1. BN [F-43m], B on N's site, charge +1, spin 1/2, about Cs symmetry, nucleus: B with 3 B at 1.60 to 1.73 Å, part of the defect and with the most spin: r2SCAN on HSE06 geometries (remark: the ground state is unsure; the sign means little, as η is near 1) quadrupole coupling eQVzz/h of ¹¹B -5.61 MHz